Computed values

Within DFT (r2SCAN), AlFe2Rh3 (space group Cmmm) is found to have a permittivity at 633 nm (ε1) of 6.1 and a permittivity at 633 nm (ε2) of 26. Ca2NiIn2 (space group C2/m) was studied in DFT (r2SCAN), where its permittivity at 633 nm (ε1) equals -8.6 and its permittivity at 633 nm (ε2) equals 16. BaCaPd10 (space group Pmmm) was studied in DFT (r2SCAN), where its permittivity at 633 nm (ε1) equals -8.0 and its permittivity at 633 nm (ε2) equals 17. Within r2SCAN+rVV10, BaLa4Sb5 (space group Immm) is found to have a permittivity at 633 nm (ε1) of 5.6 and a permittivity at 633 nm (ε2) of 7.1. Within DFT (r2SCAN), Hf3In5 (space group Cmmm) is found to have a permittivity at 633 nm (ε1) of 3.8 and a permittivity at 633 nm (ε2) of 23. Within DFT (r2SCAN), CaHf2Rh3 (space group P4/mmm) is found to have a permittivity at 633 nm (ε1) of -3.3 and a permittivity at 633 nm (ε2) of 10. LaCu2SnN (space group Cmcm) was studied in DFT (r2SCAN), where its permittivity at 633 nm (ε1) equals 5.5 and its permittivity at 633 nm (ε2) equals 14. Within DFT (r2SCAN), Ta3Nb3Rh2 (space group R32) is found to have a permittivity at 633 nm (ε1) of -4.8 and a permittivity at 633 nm (ε2) of 37. Au3Sb2Sn (space group I4/mmm) was studied in DFT (r2SCAN), where its permittivity at 633 nm (ε1) equals -32 and its permittivity at 633 nm (ε2) equals 24. Within DFT (r2SCAN), Cu3F12Li4Na (space group Im-3) is found to have a permittivity at 633 nm (ε1) of 3.2 and a permittivity at 633 nm (ε2) of 0.04. BaIn4Sn2 (space group Cmmm) was studied in DFT (r2SCAN), where its permittivity at 633 nm (ε1) equals -15 and its permittivity at 633 nm (ε2) equals 27. Within DFT (r2SCAN), Au3CaSi (space group P4/nmm) is found to have a permittivity at 633 nm (ε1) of -9.3 and a permittivity at 633 nm (ε2) of 13. La3Ru2Y (space group C2/m) was studied in DFT (r2SCAN), where its permittivity at 633 nm (ε1) equals 8.4 and its permittivity at 633 nm (ε2) equals 18. PrPt (space group Pnma) was studied in DFT (r2SCAN), where its permittivity at 633 nm (ε1) equals 6.2 and its permittivity at 633 nm (ε2) equals 13. Al2Au4SrZn (space group R-3m) was studied in DFT (r2SCAN), where its permittivity at 633 nm (ε1) equals -7.2 and its permittivity at 633 nm (ε2) equals 16. Within DFT (r2SCAN), CaCu2Zn2 (space group I4/mmm) is found to have a permittivity at 633 nm (ε1) of -20 and a permittivity at 633 nm (ε2) of 9.1. Within DFT (r2SCAN), YPt5 (space group P6/mmm) is found to have a permittivity at 633 nm (ε1) of -7.4 and a permittivity at 633 nm (ε2) of 23. PdPt2V (space group I4/mmm) was studied in DFT (r2SCAN), where its permittivity at 633 nm (ε1) equals -1.4 and its permittivity at 633 nm (ε2) equals 33. Within r2SCAN+rVV10, La4SSb2Te (space group Imma) is found to have a permittivity at 633 nm (ε1) of 7.6 and a permittivity at 633 nm (ε2) of 5.4. Within DFT (r2SCAN), La4O4Sb3 (space group Amm2) is found to have a permittivity at 633 nm (ε1) of 8.6 and a permittivity at 633 nm (ε2) of 2.8. MgSc2Zn8 (space group Immm) was studied in DFT (r2SCAN), where its permittivity at 633 nm (ε1) equals -10 and its permittivity at 633 nm (ε2) equals 24. Within DFT (r2SCAN), GaPd8Sn2 (space group Immm) is found to have a permittivity at 633 nm (ε1) of -8.1 and a permittivity at 633 nm (ε2) of 19. Ir2Sn2Sr (space group I4/mmm) was studied in DFT (r2SCAN), where its permittivity at 633 nm (ε1) equals 0.02 and its permittivity at 633 nm (ε2) equals 17. BiO6PdSr2 (space group P2_1/c) was studied in DFT (r2SCAN), where its permittivity at 633 nm (ε1) equals 5.5 and its permittivity at 633 nm (ε2) equals 5.0.